Computed values

compound, symmetry, system, method, remark, result
BaNi2As2(001) surface, No. 12, 3.9 Å slab, DFT-PBEsol, -, work function φ 4.43 eV
HfSnO4, -, "(010) film, about 10 Å thick ({110} on the underlying tetragonal axes)", DFT-PBE, -, valence band maximum below the vacuum level 6.95 eV
ZrTiSi4, No. 22, -, SCAN, -, "near-Fermi-level density of states (DOS, window half-width ≈ 0.4 eV) 0.345 states/eV per atom"
PbF2, No. 166, "S on the F site (SF), 1-in-16 doping, with -3% equibiaxial strain parallel to (111)", r2SCAN+rVV10, doubtful: it includes the strain energy of another functional's geometry, substitution energy 5.87 eV
Cu2InAlO4(010) surface, No. 12, 6.1 Å slab, RPBE, -, valence band maximum below the vacuum level 4.44 eV
Fe3Ni4, No. 160, -, EAM (force field), -, elastic constant C44 47.43 GPa
MgSiO3(100) surface, No. 12, 10.4 Å slab, DFT-PBE, -, surface formation energy 0.92 J/m^2
HfZrO4(010) surface, No. 7, 5.0 Å slab, DFT-PBEsol, -, ⟨d_NN⟩ 1.999 Å; z_max − z_min of the slab's atomic positions 4.186 Å; shortest interatomic distance 1.950 Å
Cu2Cd Laves phase, No. 194, "Ag on the Cd site (AgCd), doped with 25% silver", DFT (r2SCAN), -, "near-Fermi-level density of states (DOS, window half-width ≈ 0.4 eV) 0.342 states/eV per atom"
SnGeSb4Te8, No. 10, "ultrathin sheet, thickness 1 layer", rev-vdW-DF2, -, valence band maximum below the vacuum level 4.93 eV
rock-salt SnAs, Fm-3m, "(001) surface, 17.2 Å film", DFT-PBEsol, doubtful, "near-Fermi-level density of states (DOS, window half-width ≈ 0.2 eV) 0.491 states/eV per atom"
WPt3, No. 139, -, DFT-PBE, -, "near-Fermi-level density of states (DOS, window half-width ≈ 0.4 eV) 0.690 states/eV per atom"